Computed values

Q: What does r2SCAN meta-GGA give for a neutral missing tungsten atom in ordered W0.5Mo0.5Si2 (P21/m, No. 11) (24-atom cell)?
A: The electronic density of states near the Fermi level (within about 0.4 eV) is 0.089 states/eV per atom.